First-principles data

pristine α-Al<sub>2</sub>O<sub>3</sub>(0001), reaction AlCl3(CH3CN)2* + 3 H* (on O) → Al vacancy holding 3 H + AlCl3(CH3CN)2(g) at a top Al atom (originally bonded to 3 O), surface area of 1.37 nm² per cell | HSE06-D3(BJ)//r2SCAN+rVV10 (remark: not checked against measurements; a state may be metastable; crowded by its periodic images) | energy to desorb the etch product 3.48 eV
(01-12) surface of α-AlF<sub>3</sub> at its hexacoordinate site, reaction Al(CH3COO)2* + F* → Al vacancy + AlF(CH3COO)2(g) at a top Al atom (originally bonded to 6 F), surface area of 1.92 nm² per cell | r2SCAN+rVV10 (remark: not checked against measurements; a state may be metastable) | energy to desorb the etch product 7.00 eV
fluorinated (-111) surface of monoclinic ZrO<sub>2</sub> with 18.0 F atoms per nm², reaction Zr(THF)* + 4 F* → Zr vacancy + ZrF4(THF)(g) at a top Zr atom (originally bonded to 6 F; already out on the surface, 6.4 Å from its lattice site), with surface reconstruction, 1.33 nm² surface cell | RPBE//r2SCAN+rVV10 (remark: not checked against measurements; includes a rearrangement of the surface; the surface has many rebuilt forms, and lower ones may exist; the surface is metastable, as it has a lower form) | energy to desorb the etch product 0.46 eV